{"compound": "Nb₂WSiGe₅", "space_group": "C2, No. 5", "method": "DFT-PBEsol", "energy of formation [eV/atom]": -0.33}
{"compound": "Co₃Rh₃Pt₂", "space_group": "Pmm2, No. 25", "system": "on the lattice of Fe3Co3Pt2", "method": "DFT (r2SCAN)", "density of states within about 0.2 eV of the Fermi level [states/eV per atom]": 0.719, "spin polarisation near the Fermi level [%]": -31.07, "largest spin moment on one atom [μB]": 2.148}
{"compound": "AuGaS2", "space_group": "I-42d", "method": "DFT (LDA)", "lowest optical phonon at the zone centre (negative if imaginary) [cm⁻¹]": -29.89}
{"compound": "SnZrO₃", "space_group": "Amm2, No. 38", "system": "+1% biaxial strain in the (010) plane, other dimensions held", "method": "DFT (r2SCAN)", "mean electron mass [m_e]": 0.39}